{"formula": "OH-covered SiO2 (101) surface (α-cristobalite model) with 4.9 (Si-O)3Si-OH groups per nm²", "case": "etch step (*O)SiF3 + HCl(g) → *OH + SiClF3(g) (HCl breaking the last Si-O back bond; once the site has reacted with 2 HF), 1.63 nm² cell", "xc": "RPBE//r2SCAN+rVV10", "remark": "r2SCAN+rVV10 missed its lab check on barriers", "activation barrier (from the adsorbed state) [eV]": 1.69, "transition-state energy (relative to the separated reactants) [eV]": 1.51, "reverse barrier (from the adsorbed products) [eV]": 1.33}
{"formula": "clean (10-10) surface of GaN", "case": "Hf atom (in C6H18HfN3; bonded to 3 N, and to 2 N of the surface) of the adsorbed product of the step Hf(NMe2)4 → Hf(NMe2)3* + NMe2*, coverage 1.01 per nm²", "xc": "r2SCAN+rVV10", "remark": "the product may have lower forms", "shortest bond length Hf-N [Å]": 2.07, "longest bond length Hf-N [Å]": 2.29, "shortest bond length Hf-N (to the surface) [Å]": 2.13, "longest bond length Hf-N (to the surface) [Å]": 2.14, "height above the adsorbate-free surface's top heavy atom [Å]": 1.6}
{"formula": "hydroxylated α-Al2O3(0001), with 15.3 bridging OH per nm²", "case": "Cl atom (bonded to Sn; accepting an H bond from O; one of 4 alike) of intact adsorbed SnCl4, coverage 0.73 per nm²", "xc": "r2SCAN+rVV10", "remark": "a bond of the surface opens", "bond length Cl-Sn [Å]": 2.38, "hydrogen-bond length from H to its acceptor (accepted from O) [Å]": 2.34, "height above the adsorbate-free surface's top heavy atom [Å]": 3.1}
{"formula": "amorphous In-Zn oxide (In:Zn = 1:3)", "case": "O atom (bonded to 1 In and 3 Zn at 1.99 to 2.17 Å), defect-free, quenched sample 3", "xc": "HSE06 on r2SCAN geometries", "remark": "such values missed their lab check; a learned potential made the glass", "quadrupole coupling C_Q of ¹⁷O [MHz]": -2.54}